formula & system & theory & remark & solution energy (taking up rutile TiO2 and giving off monoclinic ZrO2) [eV per Ti] & change on doping in the vacuum-level step (face near the dopants minus far face) [eV] \\
\hline
isolated slab with 6 metal-atom layers built from bulk ferroelectric Pca21 ZrO2 in the (010) orientation & c is the polar axis, 2×1 in-plane supercell, bare, 1 Ti on Zr sites per 54 Å² cell, in the outermost cation layer & r2SCAN+rVV10 & not checked against measurements & -0.506 & -0.13 \\